{"compound": "α-quartz SiO2", "space_group": "P3221", "system": "As on Si's site next to Sn on Si's site, charge +1", "method": "r2SCAN meta-GGA", "Bader charge of one O atom 3.1 Å from the defect center (lower value of the 2 types at that distance) [e]": -1.62, "O QTAIM charge (single atom, 3.1 Å from the defect centre, higher-valued of 2 site types there) [e]": -1.41, "Q_Si (Bader, single atom at r = 3.5 Å from the defect centre) [e]": 3.23, "Q_Si (Bader, single atom at r = 3.6 Å from the defect centre) [e]": 3.22, "Q_Si (Bader, single atom at r = 3.9 Å from the defect centre) [e]": 3.23, "Q_Si (Bader, single atom at r = 4.0 Å from the defect centre) [e]": 3.22}